Calculated properties

Cl|Si5|NC at −2% strain with 25×10¹² holes per cm² was studied in r²SCAN, where its Stark shift of the gap equals -66 meV, its gate voltage equals -2.86 V and its capacitance-equivalent thickness equals 1.52 nm.
Within VASP (PBE, rigid bands), Br|Ge1Si1|Br at +2% strain with 5×10¹² electrons per cm² is found to have a Stark shift of the gap of 31 meV and a capacitance-equivalent thickness of 1.92 nm.